Calculated properties

formula  space group  system  theory  result
defect chalcopyrite manganese selenogallate  -  -3.6% (001) biaxial strain, out-of-plane dimension fixed  DFT-PBEsol  frequency of the lowest Γ-point optical mode (negative values denote imaginary frequencies) 68.87 cm-1
BaYF5  P4/mmm, no. 123  -  DFT-PBEsol  frequency of the lowest Γ-point optical mode (negative values denote imaginary frequencies) 89.31 cm-1; mean clamped-ion dielectric constant 2.735; long-wavelength refractive index n∞ averaged over polarisation directions 1.654; birefringence (ne − no) -0.025
Cd3HgSe2Te2  P3m1, no. 156  -  DFT-PBEsol  frequency of the lowest Γ-point optical mode (negative values denote imaginary frequencies) 19.81 cm-1; lattice thermal conductivity (κxx + κyy + κzz)/3 at 300 K 1.584 W/mK; lattice thermal conductivity κ⊥ (normal to c) at 300 K 1.688 W/mK; c-axis lattice thermal conductivity at 300 K 1.374 W/mK; mean κ_lat of the monoisotopic crystal at T = 300 K 1.596 W/mK
CaCo2Ge2  I4/mmm, no. 139  in the unit cell of BaCo2Ge2  DFT-HSE06  frequency of the lowest Γ-point optical mode (negative values denote imaginary frequencies) 84.34 cm-1
Ti3MoSi2  P4/mmm  -  PET-MAD-S 1.6 (machine-learned potential)  frequency of the lowest Γ-point optical mode (negative values denote imaginary frequencies) 123.3 cm-1
MgPb2I6  C2/m, no. 12  +3% strain applied along the [010] axis  PET-MAD-S 1.6+D3(BJ) (machine-learned potential)  frequency of the lowest Γ-point optical mode (negative values denote imaginary frequencies) 18.98 cm-1
Zr4GaN3  Pm-3m  -  DFT (LDA)  frequency of the lowest Γ-point optical mode (negative values denote imaginary frequencies) 125.0 cm-1
TiNbCAs  P-6m2, no. 187  -  DFT-PBEsol  frequency of the lowest Γ-point optical mode (negative values denote imaginary frequencies) 131.5 cm-1; 300 K lattice-scattering resistivity in the basal plane 34.77 micro-ohm cm; phonon-induced electrical resistivity in the c direction at 300 K 36.98 micro-ohm cm; λep 0.177; mean free path le of conduction electrons at 300 K 11.00 nm
NiTa7  P4/mmm, no. 123  -  DFT-r2SCAN  frequency of the lowest Γ-point optical mode (negative values denote imaginary frequencies) 98.71 cm-1
BaSi2 (barium silicide)  P6/mmm, no. 191  biaxially strained by -2% in the (11-20) plane  SevenNet-0 (machine-learned potential)  frequency of the lowest Γ-point optical mode (negative values denote imaginary frequencies) 11.87 cm-1
NaMg2AlTe4  I-42m, no. 121  -  PET-MAD-S 1.6 (machine-learned potential)  frequency of the lowest Γ-point optical mode (negative values denote imaginary frequencies) 48.32 cm-1; lattice thermal conductivity (κxx + κyy + κzz)/3 at 300 K 4.251 W/mK; lattice thermal conductivity κ⊥ (normal to c) at 300 K 4.200 W/mK; c-axis lattice thermal conductivity at 300 K 4.353 W/mK; mean κ_lat of the monoisotopic crystal at T = 300 K 4.358 W/mK
CdZnSSe  P3m1, no. 156  -2.4% (0001) biaxial strain, out-of-plane dimension fixed  DFT-PBEsol  frequency of the lowest Γ-point optical mode (negative values denote imaginary frequencies) 23.74 cm-1
ordered Cs1.5Li1.5Bi  R-3m, no. 166  -  DFT-r2SCAN  frequency of the lowest Γ-point optical mode (negative values denote imaginary frequencies) 29.76 cm-1
Sn2Pb2S2TeSe  Pm, no. 6  -  r2SCAN+rVV10  frequency of the lowest Γ-point optical mode (negative values denote imaginary frequencies) 26.34 cm-1
V2Pt3Ir3  P-6m2, no. 187  -  DFT-PBEsol  frequency of the lowest Γ-point optical mode (negative values denote imaginary frequencies) 68.70 cm-1; 300 K lattice-scattering resistivity in the basal plane 37.07 micro-ohm cm; phonon-induced electrical resistivity in the c direction at 300 K 26.08 micro-ohm cm; λep 0.400; mean free path le of conduction electrons at 300 K 4.119 nm
MgSc2Se4 (magnesium scandium selenide)  I-42m, no. 121  in the unit cell of MgAl2Se4  DFT-r2SCAN  frequency of the lowest Γ-point optical mode (negative values denote imaginary frequencies) 51.31 cm-1; mean clamped-ion dielectric constant 5.667; long-wavelength refractive index n∞ averaged over polarisation directions 2.381; birefringence (ne − no) -0.036
BePb3S4  C2/m, no. 12  -  DFT-r2SCAN  frequency of the lowest Γ-point optical mode (negative values denote imaginary frequencies) 27.80 cm-1; mean clamped-ion dielectric constant 8.130; long-wavelength refractive index n∞ averaged over polarisation directions 2.851
WGe2 (tungsten digermanide)  I4/mmm, no. 139  biaxially strained by +1% in the (001) plane  DFT-PBEsol  frequency of the lowest Γ-point optical mode (negative values denote imaginary frequencies) 162.3 cm-1
CdLaSn  P63/mmc  -  DFT-PBEsol  frequency of the lowest Γ-point optical mode (negative values denote imaginary frequencies) 11.12 cm-1
Pb2SbBr  R-3m  -  DFT-r2SCAN  frequency of the lowest Γ-point optical mode (negative values denote imaginary frequencies) 46.23 cm-1
SrBe2P2  I4/mmm, no. 139  -  DFT-HSE06  frequency of the lowest Γ-point optical mode (negative values denote imaginary frequencies) 113.5 cm-1
ordered Nb0.25Ta0.75  Immm, no. 71  at p = 8 GPa  DFT-r2SCAN  frequency of the lowest Γ-point optical mode (negative values denote imaginary frequencies) 105.9 cm-1
AuGaSe2O8  C2/m, no. 12  -  HSE12s  frequency of the lowest Γ-point optical mode (negative values denote imaginary frequencies) -79.70 cm-1
VCrB2  Amm2, no. 38  -  DFT-r2SCAN  frequency of the lowest Γ-point optical mode (negative values denote imaginary frequencies) 268.8 cm-1